Calculated properties

## diamond cubic Si (Fd-3m), Ge on Si's site next to interstitial H, charge 0, spin 1/2, about C3v symmetry, nucleus: Ge with 1 H at 1.71 Å and 3 Si at 2.36 Å, part of the defect and with the most spin
DD-PBE0 on HSE06 geometries results
remark: this charge is never the stable one; probably depends on the cell's size; the isotropic part lacks core polarization
⁷³Ge isotropic HF parameter a: -28.7 MHz
b(⁷³Ge) (hyperfine tensor with A∥ = a + 2b): -9.15 MHz